First-principles data

r2SCAN meta-GGA run on Ag6Al5 (P-1) finished: L* value = 89, a* coordinate in CIELAB color space = -1, b* = 4, chroma C* = 4